Computed values

r²SCAN predicts that P-4m2 InAlP2 doped with 1.4×10²¹ cm⁻³ Zn (12.5% of the Al sites) (ordered alloy, periodic array of neutral dopants, at the undoped r2SCAN lattice, no spin-orbit coupling) (remark: not checked against measurements) has a band velocity at EF normalised to the undoped value after correction for band folding by the dopant array of 1.03, a spectral weight of the unfolded band at the Fermi surface of 76 %, a zinc admixture in the band at the Fermi energy of 4.5 % and a host band weight on the substitution site before doping (at the Fermi surface) of 0.7 %.

rev-vdW-DF2 predicts that the reaction Ir(CH2CHCHCH)(Cp)* → Ir(Cp)* + CH2CHCHCH* on Ir(100) (remark: this method puts whole depositions too far uphill) has a reaction energy with each species adsorbed separately of -0.83 eV.

r2SCAN molecular dynamics gives the recoil ejection of Cl from the surface of clean Al(110) surface after addition of 4.4 Cl/nm² (kick along the outward normal to the Cl atom, which has 1 Cl-Al bond to the surface and is outermost, 0.90 nm² cell at 0 K, one trajectory after a recoil of 4.973 eV) a ΔE_pot(t = 10.17 fs) of 0.78 eV, a ΔE_pot(t = 22.26 fs) of 1.74 eV, a ΔE_pot(t = 36.47 fs) of 2.49 eV, a ΔE_pot(t = 50.37 fs) of 3.03 eV, a ΔE_pot(t = 70.02 fs) of 3.59 eV and a ΔE_pot(t = 92.87 fs) of 4.01 eV.

optB86b-vdW on r2SCAN geometries gives Sn on V's site in V2N (P-31m) (remark: not checked against measurements) a solution energy of Sn relative to bulk Sn and bulk V of 4.34 eV.